Calculated properties

1. TiZnGa (P-6m2): DFT (r2SCAN) lowest ω<sub>opt</sub>(Γ) (< 0 if imaginary) 85.17 1/cm, basal-plane ρ<sub>e</sub>-ph at 300 K 62.27 μΩ·cm, phonon contribution to the c-axis resistivity at 300 K 16.69 μΩ·cm, λ 0.261, electron mean free path at 300 K 7.157 nm
2. SrCaO<sub>2</sub> (P4/mmm), pressurized to 8 GPa: rigid-ion Morse (force field) volume per atom 14.3 Å³ per atom
3. BaSr<sub>3</sub>Ni<sub>4</sub>Si<sub>4</sub> (I4mm), ε<sub>biax</sub> = +1.5% in the (100) plane: DFT (PBEsol) lowest ω<sub>opt</sub>(Γ) (< 0 if imaginary) 68.53 1/cm
4. WPd2Ag (P4/mmm), -0.75% biaxial strain in the (001) plane: DFT (PBEsol) (remark: without LO-TO splitting) highest-frequency Γ mode without LO–TO splitting 216 1/cm
5. MoPdNi<sub>2</sub>Ge<sub>2</sub> (P4mm): SevenNet-0 (machine-learned potential) ΔH<sub>f</sub> -0.33 eV atom⁻¹
6. Na<sub>2</sub>GaF<sub>5</sub> (P4/mmm): hybrid DFT (HSE06) (remark: doubtful) direction-averaged hole mass m<sub>h</sub> (harmonic mean) 3.229 m_e
7. Cs<sub>2</sub>YScS<sub>4</sub> (P-3m1): LDA (VWN) conduction-band effective mass 0.58 m_e
8. Sn<sub>3</sub>AsO<sub>4</sub>F<sub>3</sub> (R3), same cell size and shape as Sn<sub>3</sub>PO<sub>4</sub>F<sub>3</sub>: DFT (PBEsol) static relative permittivity 19.4
9. WAuSe4 (P2/m): HSE03 calculated energy band gap 0.00 eV
10. AuLi<sub>2</sub>PSe<sub>4</sub> (I-42m): DFT (r2SCAN) ΔH<sub>f</sub> -0.58 eV atom⁻¹
11. Hf<sub>2</sub>Sn (Cmmm): PET-OMat-S (machine-learned potential) lowest ω<sub>opt</sub>(Γ) (< 0 if imaginary) 85.60 1/cm
12. Au<sub>2</sub>ZnSiSe<sub>2</sub>S<sub>2</sub> (C2): DFT (PBEsol) direction-averaged hole mass m<sub>h</sub> (harmonic mean) 0.464 m_e
13. Mg<sub>4</sub>Sn<sub>3</sub>GeP<sub>8</sub> (P1): DFT (PBEsol) calculated minimum direct band gap 1.407 eV
14. NaTl<sub>2</sub>AlF<sub>6</sub> (Fm-3m): hybrid DFT (HSE06) calculated minimum direct band gap 5.679 eV
15. SrAu<sub>2</sub>Si<sub>2</sub> (I4/mmm), same cell size and shape as LaAu<sub>2</sub>Si<sub>2</sub>: r2SCAN+SOC electronic DOS in a window of about ±0.2 eV centered on the Fermi energy 0.281 states/eV per atom
16. In<sub>2</sub>PtAg (P4/mmm): DFT (PBEsol) ρ<sub>0</sub> × λ (∥ c) 11.46 10⁻¹⁶ Ω m²
17. MgLaCuGa (F-43m): DFT (PBEsol) bulk modulus B<sub>0</sub> 65 GPa
18. MgMoSe<sub>4</sub> (C2/c), ε<sub>biax</sub> = -3% in the (010) plane: r2SCAN+rVV10 volume per atom 23.9 Å³ per atom
19. ZrS<sub>3</sub> (zirconium trisulfide) (P2<sub>1</sub>/m): r2SCAN+rVV10 volume per atom 20.9 Å³ per atom
20. Hf<sub>2</sub>Ti<sub>2</sub>O (P-3m1), same cell size and shape as Hf<sub>2</sub>Zr<sub>2</sub>O: HISS calculated energy band gap 0.00 eV
21. RbCdIrBr<sub>6</sub> (P312): HISS bulk modulus B<sub>0</sub> 16 GPa
22. Fr2BaCl4 (I4/mmm), on the lattice of Fr2PbCl4: HISS calculated energy band gap 6.41 eV
23. Zn<sub>4</sub>AsPN<sub>6</sub> (Cm), ε<sub>biax</sub> = +1% in the (010) plane: DFT (r2SCAN) ΔE vs. the undeformed cell 2.424 meV per atom, average in-plane stress (tensile positive) 3.513 GPa
24. CaCuNiP<sub>2</sub> (I-4m2): rMS-RPBEl electronic DOS in a window of about ±0.2 eV centered on the Fermi energy 0.267 states/eV per atom
25. LaAgSeS (P3m1): DFT (PBEsol) conduction-band effective mass 0.39 m_e
26. PtAgCu (P3m1): DFT (PBEsol) elastic constant C<sub>13</sub> 122.8 GPa, elastic constant C<sub>33</sub> 284.1 GPa, elastic constant C<sub>44</sub> 45.57 GPa, orientationally averaged unscreened plasma frequency 6.970 eV, ħω_p,ab 7.416 eV, c-axis Drude plasma frequency 5.980 eV
27. NbRu<sub>5</sub> (P-62m): DFT (r2SCAN) density 11.67 g cm⁻³, mean nearest-neighbour distance 2.679 Å, length of lattice vector a 4.760 Å, lattice parameter c 4.340 Å, mean bond length between the Nb site and its 12 nearest neighbours 2.738 Å
28. AgHgBiF<sub>6</sub> (P3): SevenNet-l3i5 (machine-learned potential) volume per atom 14.3 Å³ per atom
29. Li<sub>2</sub>SnSSe<sub>2</sub> (Imm2): hybrid DFT (HSE06) calculated energy band gap 1.69 eV
30. CoAgSn<sub>4</sub> (P4/mmm): DFT (LDA) ΔH<sub>f</sub> -0.07 eV atom⁻¹
31. Ga<sub>2</sub>PSb (C2/m): DFT (PBEsol) volume per atom 19.7 Å³ per atom
32. CaGa<sub>2</sub>B<sub>2</sub>O<sub>7</sub> (R32): DFT (r2SCAN) (remark: doubtful) direction-averaged hole mass m<sub>h</sub> (harmonic mean) 6.981 m_e